Calculated properties

| Formula | System | Method | N↑ − N↓ summed over all Mn atoms [electrons] | N↑ − N↓ summed over all O atoms [electrons] | N↑ − N↓ summed over all Zr atoms [electrons] |
|---|---|---|---|---|---|
| m-ZrO2 | zirconium-site manganese (Mn(Zr)), charge 0, spin 3/2, about C1 symmetry | HSE06 hybrid DFT | 3.09 | -0.12 | 0.03 |